At the hybrid DFT (HSE06) level, the neutral point defect Na_i in Mo3 Na2 O16 Te3 in #5 (24-atom cell, μi = μi(pure element)) shows a formation energy E_f of -0.8 eV.
At the r²SCAN+rVV10 level, the neutral point defect C_i in As3 Ca2 Mg5 N2 in #139 (24-atom cell, μi = μi(pure element)) (remark: doubtful: it includes the strain energy of another functional's geometry) shows a formation energy E_f of 2.3 eV.
According to TPSS, the (110) surface of strontium boride SrB6 in #221 (film thickness 8.9 Å) has a workfunction of 4.8 eV. When SrB6 (Pm-3m) is measured, the work function is 2.67 eV (thermionic emitter).
According to DFT (PBEsol), the neutral point defect V_Yb (site 3 of 3) in intermetallic Yb7Au3 in #186 (40-atom supercell, Au-rich conditions) has a formation energy E_f of 0.6 eV.